DFT results

With ωB97X-D3(BJ), we obtain for gaseous W(vinyl)Cl5⁻ (doublet, anion of: pentachloro(vinyl)tungsten) an energy of zero-point vibrations of 1.308 eV.